perturbation theory (r2SCAN) gives defect chalcopyrite cadmium gallium selenide (I-4) a high-frequency dielectric constant used as input to AMSET of 6.6. perturbation theory (r2SCAN) gives AlAsCdSe (R3m) a high-frequency dielectric constant used as input to AMSET of 7.4. perturbation theory (r2SCAN) gives Cd2SeTe2Zn (Cmc21) a high-frequency dielectric constant used as input to AMSET of 7.2. perturbation theory (r2SCAN) gives RbAuS3 (C2/c) a high-frequency dielectric constant used as input to AMSET of 5.0. perturbation theory (r2SCAN) gives MgP4Si2Zn (I-4) a high-frequency dielectric constant used as input to AMSET of 8.6. perturbation theory (r2SCAN) predicts that calcium indate (Fd-3m) has a high-frequency dielectric constant used as input to AMSET of 3.7. perturbation theory (r2SCAN) predicts that ordered Ga0.5Al0.5Sb (I-42d) has a high-frequency dielectric constant used as input to AMSET of 12.2. perturbation theory (r2SCAN) gives GeS6Si2 (C2/c) a high-frequency dielectric constant used as input to AMSET of 5.4. perturbation theory (r2SCAN) predicts that lead hexaselenohypodiphosphate (P21/c) (temperature: 900, bands: hse06, carriers: electrons, doping: 19) has a high-frequency dielectric constant used as input to AMSET of 9.3. perturbation theory (r2SCAN) predicts that ordered Mg0.6Hg0.4Se (I-4m2) has a high-frequency dielectric constant used as input to AMSET of 6.3. perturbation theory (r2SCAN) predicts that Ca3SnSe4 (R-3m) (temperature: 600, bands: hse06, carriers: electrons, doping: 19) has a high-frequency dielectric constant used as input to AMSET of 6.7. perturbation theory (r2SCAN) gives AlGaO4Zn (Imma) a high-frequency dielectric constant used as input to AMSET of 3.5.